Relaxed structures from a DFT study of interstitial H near the interface of amorphous Al2O3 on ZnO(11-20)

They can include metastable forms and reference structures, such as a clean host or a free molecule. Learned potentials proposed many of the starting structures, and made any amorphous part.

A periodic cell (Al50HO139Zn64, net moment 1 μB), relaxed in r2SCAN:
254
Lattice="11.2082 0 0 0 10.4233 0 0 0 24.4161" pbc="T T T"
Zn 7.514 2.722 0.259
O 3.926 7.177 0.51
O 9.675 1.753 0.588
Zn 3.812 5.179 0.622
O 7.553 10.076 0.586
Zn 9.546 10.221 0.598
O 7.533 4.645 0.669
O 3.775 2.096 0.849
Zn 1.859 2.639 0.805
O 1.854 4.633 0.753
O 9.458 7.301 0.843
Zn 1.976 7.926 0.778
Zn 7.622 7.96 0.823
O 1.981 9.831 0.788
Zn 3.726 0.089 0.944
Zn 9.29 5.272 0.956
O 6.722 2.103 2.176
Zn 6.628 5.219 2.242
Zn 6.722 0.146 2.302
Zn 10.338 2.532 2.264
O 4.721 4.66 2.279
O 6.67 7.216 2.348
Zn 4.814 7.817 2.256
O 4.872 9.807 2.329
O 10.375 9.782 2.342
Zn 1.026 10.408 2.349
O 1.03 1.973 2.389
Zn 4.877 2.696 2.402
O 10.398 4.529 2.367
O 1.115 7.191 2.43
Zn 10.47 7.827 2.44
Zn 1.025 5.239 2.474
O 3.902 1.966 3.943
O 9.466 1.967 3.932
Zn 7.606 2.627 3.854
O 7.575 4.599 3.902
O 3.901 7.207 3.899
O 7.605 9.794 3.891
Zn 2.023 2.57 3.987
O 2.017 4.55 4
Zn 3.865 5.23 3.952
Zn 9.45 5.169 4
O 9.476 7.151 3.998
Zn 2.037 7.836 4.03
Zn 7.613 7.808 3.961
O 2.025 9.807 3.975
Zn 3.901 10.406 3.956
Zn 9.471 10.414 3.962
O 6.711 1.947 5.512
Zn 10.424 2.562 5.547
O 4.814 4.557 5.548
Zn 6.682 5.187 5.536
Zn 4.826 7.788 5.544
Zn 6.712 10.39 5.536
O 1.086 1.941 5.603
Zn 4.841 2.577 5.563
O 10.423 4.538 5.589
Zn 1.081 5.166 5.621
O 1.09 7.146 5.62
O 6.691 7.166 5.587
Zn 10.426 7.769 5.602
O 4.842 9.764 5.559
O 10.414 9.752 5.574
Zn 1.071 10.389 5.585
Zn 7.661 2.557 7.12
O 7.642 4.529 7.134
Zn 3.858 10.367 7.142
O 3.908 1.921 7.176
O 9.521 1.913 7.195
Zn 2.033 2.545 7.216
O 2.03 4.521 7.226
Zn 9.514 5.141 7.226
Zn 3.889 5.16 7.172
O 3.903 7.137 7.171
O 9.501 7.125 7.227
Zn 7.628 7.739 7.201
Zn 2.031 7.751 7.234
O 2.003 9.729 7.198
O 7.643 9.733 7.18
Zn 9.524 10.366 7.208
Zn 6.574 0.007 8.675
Zn 6.711 5.118 8.743
O 6.737 1.93 8.783
Zn 10.476 2.503 8.801
Zn 4.856 2.565 8.764
O 4.834 4.532 8.799
O 10.456 4.477 8.836
Zn 4.849 7.725 8.783
Zn 10.477 7.709 8.818
O 4.801 9.705 8.76
Zn 1.09 10.345 8.817
O 1.142 1.901 8.872
Zn 1.115 5.107 8.861
O 1.13 7.093 8.879
O 6.721 7.102 8.867
O 10.42 9.702 8.876
H 8.349 9.33 9.284
O 7.866 9.553 10.103
O 7.67 4.464 10.326
Zn 3.869 10.358 10.35
O 3.99 1.912 10.4
Zn 7.733 2.479 10.37
Zn 3.906 5.113 10.417
O 9.56 7.032 10.434
O 3.946 7.091 10.425
O 2.024 9.69 10.415
O 9.6 1.828 10.47
Zn 2.112 2.517 10.475
O 2.041 4.504 10.495
Zn 9.559 5.031 10.492
Zn 7.663 7.532 10.52
Zn 2.079 7.723 10.463
Zn 9.733 10.305 10.65
O 4.911 9.705 11.899
Zn 10.67 2.374 12.032
Zn 4.894 2.475 12.05
Zn 6.803 5.041 11.996
Zn 4.856 7.709 12.04
O 6.812 1.784 12.059
O 10.54 4.335 12.097
O 4.907 4.489 12.078
Zn 10.484 7.569 12.074
O 1.333 1.772 12.164
Zn 1.173 5.073 12.213
Zn 1.234 10.228 12.165
O 6.718 7.038 12.257
O 1.232 7.127 12.254
O 10.574 9.557 12.256
Zn 6.692 10.247 12.423
O 8.025 4.119 13.13
O 8.13 9.213 13.096
O 9.231 6.485 13.207
O 2.678 9.379 13.237
O 9.321 1.512 13.426
O 3.751 1.598 13.393
Al 7.785 2.442 13.434
O 2.48 4.167 13.396
O 3.769 6.765 13.424
Al 4.139 10.312 13.503
Al 4.024 5.007 13.579
Al 7.869 7.529 13.583
Al 2.292 7.725 13.602
Al 9.676 4.807 13.663
Al 2.194 2.4 13.767
Al 9.61 9.919 13.919
O 5.65 10.034 14.333
O 0.575 2.864 14.371
O 0.203 5.532 14.377
O 11.107 0.247 14.638
O 6.801 2.026 14.828
Al 10.401 1.934 14.863
O 4.917 4.232 14.87
O 9.907 8.318 14.855
O 9.517 3.689 15.098
O 1.353 8.105 15.105
Al 11.13 7.061 15.171
Al 1.269 4.337 15.326
O 7.483 7.326 15.323
Al 6.805 0.314 15.413
O 8.548 10.387 15.5
O 2.461 0.344 15.725
O 2.713 5.543 15.74
Al 1.005 9.846 15.734
O 2.519 2.976 15.778
Al 6.162 3.244 15.958
Al 3.773 4.157 16.272
O 6.876 4.872 16.261
O 4.946 7.745 16.324
Al 8.937 7.764 16.292
Al 6.262 6.529 16.435
O 10.129 1.804 16.624
O 10.278 6.637 16.656
Al 9.958 3.56 16.811
Al 3.166 1.509 16.87
O 4.658 2.692 16.938
O 0.356 4.349 16.908
Al 3.414 6.753 16.99
O 6.307 0.099 17.065
Al 9.442 0.166 17.096
O 11.095 9.726 17.223
O 7.281 2.76 17.36
O 4.564 5.4 17.461
Al 5.006 9.13 17.649
O 1.707 6.84 17.749
O 8.688 8.811 17.666
O 3.926 0.077 17.879
Al 7.427 4.592 17.926
Al 0.164 5.917 18.008
O 7.199 6.613 17.989
Al 7.011 1.28 18.243
O 9.192 4.449 18.166
O 2.135 1.619 18.428
O 3.873 7.889 18.427
O 8.658 0.737 18.626
O 2.775 4.179 18.849
Al 7.578 8.113 18.877
Al 11.102 9.038 18.881
Al 4.5 4.521 19.04
Al 1.312 3.074 19.097
O 10.661 7.319 19.14
O 6.132 9.128 19.145
Al 2.816 0.172 19.22
O 6.257 4.196 19.237
Al 2.353 7.675 19.17
O 1.628 9.266 19.324
O 10.852 2.405 19.369
O 0.387 4.769 19.434
Al 9.957 3.964 19.768
O 6.267 1.499 19.922
Al 9.671 1.274 20.092
O 10.375 9.962 20.2
O 8.626 2.788 20.309
Al 6.956 3.155 20.533
O 2.171 6.66 20.505
O 8.135 7.748 20.497
Al 5.711 10.28 20.457
Al 2.304 4.826 20.675
Al 9.776 6.973 20.668
O 3.906 10.327 20.67
O 4.174 4.754 20.782
O 1.774 3.05 20.863
O 9.455 5.241 20.923
O 6.857 4.404 21.813
O 11.023 7.647 21.776
O 6.636 9.671 21.835
O 1.369 0.188 22.029
O 10.128 1.192 21.973
Al 10.868 9.946 21.968
Al 5.264 5.101 22.111
O 5.44 6.863 22.139
Al 7.088 7.803 22.12
Al 1.638 1.995 22.211
Al 1.588 7.105 22.163
O 1.807 5.278 22.368
Al 3.122 10.131 22.355
Al 8.63 4.956 22.534
O 2.915 8.291 22.539
O 3.286 1.596 22.73
O 8.473 6.814 22.778
O 8.759 3.3 23.103
Al 10.104 2.283 23.374
Al 4.564 7.94 23.41
O 10.158 9.238 23.447
O 0.657 2.806 23.491
O 4.604 4.188 23.501
O 6.113 1.591 23.618
O 10.277 5.327 23.602
Al 10.216 7.376 23.565
O 4.506 9.826 23.575
Al 6.35 10.182 23.607
Al 4.544 2.412 23.677
Al 0.82 5.07 23.775
O 6.379 8.264 23.806
O 0.86 6.99 23.922

A periodic cell (Al50HO139Zn64, charge -1), relaxed in r2SCAN:
254
Lattice="11.2082 0 0 0 10.4233 0 0 0 24.4161" pbc="T T T"
Zn 7.534 2.727 0.265
O 3.93 7.183 0.504
O 9.647 1.761 0.583
O 7.534 4.67 0.626
Zn 3.811 5.186 0.636
O 7.55 10.091 0.584
Zn 9.541 10.229 0.605
O 3.775 2.103 0.843
Zn 1.857 2.649 0.8
O 1.852 4.648 0.755
O 9.457 7.321 0.843
Zn 1.989 7.942 0.793
Zn 7.621 7.987 0.844
O 1.977 9.849 0.755
Zn 3.721 0.099 0.956
Zn 9.283 5.296 0.971
O 6.723 2.119 2.148
Zn 6.633 5.22 2.225
Zn 6.719 0.164 2.308
Zn 10.334 2.537 2.26
O 4.725 4.664 2.277
O 6.669 7.217 2.342
Zn 4.816 7.823 2.268
O 4.873 9.813 2.323
O 10.376 9.79 2.333
Zn 1.027 10.414 2.338
O 1.022 1.977 2.373
Zn 4.877 2.702 2.406
O 10.394 4.535 2.358
O 1.114 7.197 2.418
Zn 1.018 5.245 2.486
Zn 10.471 7.838 2.452
Zn 7.597 2.63 3.848
O 3.895 1.964 3.931
O 9.452 1.964 3.909
O 7.567 4.602 3.884
O 3.895 7.205 3.891
O 7.601 9.793 3.875
Zn 2.017 2.569 3.973
O 2.016 4.548 3.992
Zn 3.865 5.229 3.958
Zn 9.442 5.169 4.002
O 9.469 7.148 3.987
Zn 2.034 7.836 4.03
Zn 7.605 7.808 3.97
O 2.021 9.805 3.952
Zn 3.896 10.405 3.96
Zn 9.468 10.412 3.964
O 6.691 1.946 5.482
Zn 10.408 2.55 5.532
O 4.805 4.55 5.548
Zn 6.675 5.177 5.533
Zn 4.822 7.778 5.546
O 4.834 9.753 5.55
Zn 6.7 10.39 5.528
O 1.07 1.93 5.569
Zn 4.825 2.571 5.565
O 10.416 4.527 5.579
Zn 1.072 5.162 5.617
O 1.079 7.14 5.603
O 6.684 7.153 5.58
Zn 10.414 7.765 5.601
O 10.415 9.744 5.562
Zn 1.074 10.378 5.579
Zn 7.624 2.537 7.112
O 7.619 4.513 7.137
O 7.63 9.719 7.137
O 3.894 1.912 7.177
O 9.487 1.896 7.156
Zn 2.024 2.54 7.168
O 2.02 4.515 7.219
Zn 3.885 5.144 7.182
Zn 9.492 5.125 7.214
O 3.888 7.123 7.164
O 9.485 7.104 7.212
Zn 7.62 7.743 7.202
Zn 2.019 7.751 7.216
O 2.024 9.728 7.186
Zn 9.496 10.342 7.202
Zn 3.896 10.354 7.16
Zn 6.695 5.138 8.743
O 1.099 1.895 8.803
O 6.71 1.881 8.759
Zn 4.859 2.537 8.764
Zn 10.428 2.497 8.756
O 4.826 4.508 8.812
O 10.434 4.472 8.835
Zn 1.085 5.125 8.831
Zn 4.818 7.72 8.77
Zn 10.442 7.72 8.798
O 4.835 9.717 8.79
O 10.412 9.695 8.844
Zn 1.053 10.34 8.774
Zn 6.735 10.332 8.757
O 1.104 7.103 8.858
O 6.701 7.118 8.866
Zn 3.744 0.02 10.289
Zn 7.665 2.495 10.329
Zn 2.07 2.583 10.331
O 7.649 4.469 10.329
O 9.511 1.804 10.393
O 3.945 1.951 10.44
Zn 3.902 5.086 10.43
O 3.933 7.062 10.432
O 9.552 7.053 10.444
Zn 2.084 7.716 10.418
Zn 7.693 7.695 10.444
O 1.976 9.685 10.399
O 7.657 9.67 10.397
O 2.004 4.548 10.494
Zn 9.527 5.061 10.469
Zn 9.54 10.236 10.522
H 5.538 9.288 10.657
O 5.122 9.502 11.512
Zn 10.521 2.393 11.912
O 1.199 1.81 11.993
Zn 6.793 5.057 11.986
O 6.775 1.844 12.074
Zn 4.859 2.449 12.117
O 10.515 4.356 12.103
O 4.891 4.495 12.127
Zn 4.868 7.602 12.079
Zn 10.464 7.632 12.06
Zn 1.168 10.227 12.11
Zn 1.126 5.172 12.188
O 10.487 9.613 12.241
Zn 6.839 10.283 12.152
O 6.745 7.033 12.28
O 1.226 7.206 12.261
O 8.013 4.16 13.168
O 2.727 9.463 13.205
O 9.266 6.547 13.273
O 8.031 9.283 13.278
O 9.319 1.551 13.436
O 3.587 1.691 13.445
Al 2.042 2.518 13.405
Al 7.769 2.473 13.437
O 2.45 4.237 13.357
O 3.765 6.787 13.466
Al 4.007 5.021 13.629
Al 7.853 7.555 13.593
Al 2.322 7.801 13.567
Al 9.674 4.843 13.667
Al 9.602 9.968 13.923
Al 3.726 0.111 14.213
O 0.652 2.864 14.403
O 0.237 5.534 14.384
O 5.4 10.13 14.423
O 11.15 0.299 14.624
O 6.807 2.019 14.831
Al 10.425 1.985 14.85
O 4.889 4.194 14.901
O 9.987 8.398 14.872
O 9.553 3.709 15.092
Al 11.161 7.079 15.141
O 1.399 8.144 15.097
Al 6.766 0.276 15.355
Al 1.297 4.328 15.385
O 7.533 7.368 15.357
O 8.549 10.415 15.537
O 2.601 0.294 15.677
O 2.753 5.548 15.725
Al 1.006 9.855 15.717
Al 6.17 3.243 15.955
O 2.447 3.034 16.1
Al 3.782 4.154 16.337
O 6.86 4.892 16.269
O 4.972 7.738 16.338
Al 9 7.846 16.279
Al 6.32 6.569 16.441
O 10.159 1.837 16.616
O 10.313 6.693 16.643
Al 9.944 3.588 16.818
O 0.316 4.402 16.916
Al 3.177 1.573 16.961
O 4.705 2.665 16.954
Al 3.436 6.751 16.991
O 6.316 0.088 17.05
Al 9.459 0.219 17.099
O 11.138 9.774 17.218
O 7.304 2.782 17.355
O 4.541 5.39 17.515
O 1.725 6.828 17.745
O 8.744 8.826 17.701
Al 5.024 9.147 17.654
O 3.919 0.084 17.89
Al 7.414 4.608 17.939
Al 0.163 5.932 18.006
O 7.194 6.622 18.02
Al 7.011 1.291 18.22
O 9.18 4.475 18.176
O 3.873 7.913 18.421
O 2.126 1.589 18.491
O 8.662 0.765 18.621
O 2.783 4.161 18.914
Al 7.6 8.126 18.884
Al 11.097 9.043 18.87
Al 1.312 3.075 19.128
Al 4.5 4.534 19.092
O 10.671 7.322 19.143
O 6.148 9.138 19.147
Al 2.357 7.663 19.168
Al 2.822 0.142 19.253
O 6.255 4.195 19.253
O 1.625 9.248 19.326
O 10.848 2.417 19.363
O 0.387 4.777 19.436
Al 9.959 3.98 19.772
O 6.275 1.504 19.912
Al 9.674 1.287 20.096
O 10.377 9.974 20.185
O 8.633 2.8 20.313
Al 6.965 3.159 20.548
O 2.183 6.658 20.51
O 8.151 7.766 20.503
Al 5.729 10.288 20.462
Al 2.308 4.823 20.706
Al 9.785 6.983 20.679
O 3.925 10.315 20.68
O 4.18 4.762 20.826
O 1.747 3.059 20.898
O 9.464 5.254 20.933
O 6.87 4.412 21.822
O 11.037 7.684 21.768
O 6.654 9.682 21.837
O 1.38 0.176 22.015
O 10.135 1.189 21.964
Al 10.874 9.936 21.957
Al 5.283 5.11 22.141
O 5.458 6.871 22.142
Al 7.102 7.817 22.128
Al 1.636 1.98 22.226
Al 1.598 7.123 22.164
O 1.801 5.297 22.385
Al 3.133 10.132 22.369
O 2.931 8.295 22.535
Al 8.644 4.967 22.552
O 3.294 1.595 22.723
O 8.492 6.832 22.771
O 8.78 3.304 23.087
Al 10.109 2.275 23.374
Al 4.578 7.947 23.416
O 10.149 9.254 23.442
O 0.66 2.764 23.509
O 4.611 4.192 23.515
O 6.12 1.602 23.595
O 10.282 5.347 23.611
Al 10.212 7.401 23.574
O 4.517 9.831 23.578
Al 6.356 10.195 23.609
Al 4.549 2.416 23.678
Al 0.822 5.126 23.8
O 6.392 8.273 23.805
O 0.859 7.025 23.921

A periodic cell (Al50HO139Zn64, charge +1), relaxed in HSE06:
254
Lattice="11.2082 0 0 0 10.4233 0 0 0 24.4161" pbc="T T T"
Zn 7.532 2.701 0.239
O 3.937 7.163 0.496
O 9.637 1.745 0.567
Zn 3.823 5.159 0.604
O 7.542 10.044 0.588
Zn 9.533 10.209 0.576
O 1.849 4.634 0.738
O 7.548 4.601 0.706
O 3.765 2.085 0.826
Zn 1.842 2.623 0.765
O 9.458 7.293 0.817
Zn 1.989 7.923 0.765
Zn 7.615 7.931 0.81
O 1.992 9.82 0.803
Zn 3.737 0.077 0.913
Zn 9.3 5.257 0.908
O 6.694 2.082 2.201
Zn 10.323 2.528 2.24
Zn 6.624 5.198 2.249
Zn 4.813 7.809 2.247
Zn 6.706 0.131 2.293
O 4.711 4.651 2.282
O 6.667 7.201 2.345
O 4.853 9.799 2.332
O 10.366 9.78 2.331
Zn 1.016 10.411 2.337
O 1.016 1.977 2.369
Zn 4.855 2.682 2.384
O 10.385 4.529 2.357
O 1.105 7.185 2.414
Zn 10.459 7.823 2.414
Zn 1.015 5.23 2.454
O 3.879 1.972 3.946
O 9.45 1.966 3.916
Zn 7.588 2.624 3.854
O 7.562 4.598 3.926
Zn 3.852 5.229 3.947
O 3.89 7.208 3.899
O 7.591 9.793 3.898
Zn 3.881 10.408 3.947
Zn 9.457 10.411 3.946
Zn 2.001 2.576 3.96
O 1.999 4.559 3.997
Zn 9.437 5.172 3.98
O 9.468 7.156 3.986
Zn 2.023 7.838 4.006
Zn 7.6 7.806 3.959
O 2.005 9.809 3.976
O 6.682 1.962 5.517
Zn 10.399 2.568 5.528
Zn 6.662 5.192 5.547
Zn 4.815 7.795 5.539
Zn 6.685 10.403 5.532
O 1.063 1.952 5.581
Zn 4.815 2.587 5.561
O 10.402 4.548 5.587
O 4.789 4.57 5.562
Zn 1.059 5.18 5.607
O 1.075 7.162 5.609
O 6.678 7.173 5.594
Zn 10.408 7.782 5.588
O 4.816 9.773 5.559
O 10.4 9.764 5.574
Zn 1.059 10.397 5.581
Zn 7.62 2.563 7.132
O 3.887 1.942 7.19
O 9.485 1.926 7.17
Zn 2.015 2.567 7.174
O 2.005 4.544 7.223
O 7.605 4.543 7.161
Zn 3.871 5.169 7.191
Zn 9.479 5.152 7.214
O 9.482 7.135 7.215
O 3.884 7.152 7.173
Zn 2.014 7.778 7.214
Zn 7.616 7.769 7.208
O 7.616 9.748 7.155
O 2.008 9.757 7.2
Zn 3.881 10.382 7.161
Zn 9.483 10.369 7.206
O 1.097 1.926 8.813
O 6.707 1.914 8.781
Zn 10.422 2.526 8.775
Zn 4.853 2.56 8.781
O 4.811 4.535 8.822
O 10.419 4.504 8.838
Zn 1.073 5.149 8.841
Zn 6.682 5.162 8.769
Zn 4.816 7.75 8.781
Zn 10.434 7.748 8.807
O 4.824 9.747 8.786
Zn 1.042 10.367 8.794
Zn 6.724 10.363 8.777
O 1.098 7.131 8.857
O 6.698 7.146 8.874
O 10.399 9.726 8.852
Zn 3.759 0.027 10.322
O 7.631 4.489 10.343
O 9.511 1.828 10.401
O 3.945 1.965 10.446
Zn 7.659 2.511 10.371
Zn 2.067 2.593 10.364
O 3.926 7.08 10.423
O 9.543 7.078 10.437
Zn 2.079 7.737 10.428
O 1.982 9.708 10.396
O 7.627 9.696 10.415
O 1.999 4.561 10.484
Zn 3.894 5.103 10.46
Zn 9.506 5.082 10.487
Zn 7.685 7.722 10.473
Zn 9.51 10.256 10.541
H 5.595 9.309 10.675
O 5.125 9.497 11.501
Zn 10.518 2.393 11.947
O 1.199 1.809 11.999
Zn 6.779 5.057 12.027
O 6.768 1.856 12.092
O 10.514 4.361 12.082
O 4.872 4.516 12.144
Zn 4.861 7.605 12.089
Zn 10.45 7.637 12.081
Zn 1.171 10.229 12.129
Zn 4.85 2.475 12.152
Zn 1.123 5.164 12.21
O 1.22 7.21 12.236
O 10.49 9.617 12.219
Zn 6.793 10.293 12.236
O 6.745 7.041 12.266
O 8.027 4.149 13.149
O 9.255 6.527 13.239
O 8.051 9.262 13.249
O 2.737 9.45 13.189
O 2.445 4.214 13.341
O 9.317 1.541 13.424
O 3.58 1.667 13.427
Al 2.042 2.497 13.434
O 3.745 6.786 13.445
Al 7.777 2.475 13.46
Al 7.864 7.545 13.592
Al 2.308 7.796 13.558
Al 9.681 4.835 13.66
Al 3.974 5.027 13.675
Al 9.602 9.952 13.925
Al 3.736 0.096 14.206
O 0.629 2.861 14.382
O 0.238 5.537 14.361
O 5.428 10.14 14.371
O 11.153 0.286 14.604
O 6.808 2.013 14.836
Al 10.415 1.968 14.845
O 9.982 8.37 14.849
O 4.892 4.166 14.89
O 9.544 3.692 15.071
Al 11.169 7.069 15.15
O 1.392 8.142 15.077
O 7.538 7.346 15.342
Al 6.769 0.275 15.36
Al 1.295 4.316 15.365
O 8.55 10.401 15.516
O 2.603 0.281 15.653
O 2.779 5.53 15.67
Al 1.005 9.849 15.708
Al 6.161 3.227 15.966
O 2.447 3.012 16.053
Al 3.78 4.129 16.326
O 6.853 4.874 16.263
O 4.982 7.716 16.326
Al 9 7.825 16.273
Al 6.331 6.552 16.437
O 10.152 1.824 16.6
O 10.314 6.679 16.633
Al 9.95 3.576 16.797
O 4.691 2.648 16.948
O 0.315 4.398 16.878
O 6.316 0.07 17.041
Al 3.175 1.556 16.951
Al 3.452 6.73 16.976
Al 9.458 0.202 17.087
O 11.136 9.763 17.196
O 7.291 2.761 17.352
O 4.531 5.363 17.499
Al 5.024 9.121 17.649
O 1.737 6.798 17.705
O 8.747 8.815 17.683
O 3.917 0.059 17.86
Al 7.416 4.587 17.927
Al 0.174 5.911 17.987
O 7.21 6.609 18.003
O 9.181 4.451 18.149
Al 7.016 1.268 18.214
O 3.87 7.89 18.399
O 2.135 1.571 18.478
O 8.668 0.748 18.606
O 2.787 4.134 18.908
Al 7.608 8.111 18.87
Al 11.103 9.034 18.852
Al 1.32 3.05 19.131
Al 4.501 4.508 19.077
O 10.692 7.312 19.118
Al 2.35 7.636 19.136
O 6.153 9.118 19.132
Al 2.829 0.115 19.227
O 6.256 4.179 19.237
O 10.857 2.397 19.349
O 1.631 9.227 19.294
O 0.388 4.752 19.402
Al 9.967 3.958 19.739
O 6.287 1.48 19.903
Al 9.683 1.271 20.08
O 10.386 9.959 20.171
O 8.644 2.785 20.297
Al 5.736 10.265 20.446
Al 6.974 3.137 20.515
O 2.179 6.635 20.482
O 8.161 7.746 20.488
Al 9.799 6.969 20.643
Al 2.325 4.803 20.695
O 3.932 10.294 20.654
O 4.188 4.739 20.809
O 1.747 3.046 20.898
O 9.475 5.242 20.891
O 6.88 4.377 21.801
O 11.036 7.657 21.751
O 6.647 9.653 21.826
Al 10.876 9.923 21.94
O 1.387 0.147 22
O 10.138 1.171 21.951
Al 5.295 5.077 22.118
O 5.464 6.836 22.136
Al 1.603 7.11 22.131
Al 7.101 7.785 22.105
Al 1.641 1.946 22.208
Al 3.144 10.106 22.333
O 1.824 5.292 22.372
Al 8.659 4.946 22.488
O 2.941 8.271 22.516
O 3.301 1.561 22.708
O 8.483 6.793 22.758
O 8.8 3.311 23.089
Al 10.115 2.258 23.357
Al 4.58 7.918 23.393
O 10.154 9.232 23.423
O 0.67 2.704 23.504
O 4.63 4.159 23.501
Al 10.214 7.379 23.539
O 6.121 1.566 23.621
O 10.305 5.337 23.581
O 4.517 9.803 23.564
Al 6.358 10.157 23.596
Al 4.551 2.384 23.661
Al 0.842 5.145 23.779
O 6.39 8.245 23.786
O 0.867 7.02 23.898
